DFT results

formula & space group & method & formation energy [eV per atom] \\
\hline
Ag3Cr4S8 & No. 160 & r²SCAN & -0.73 \\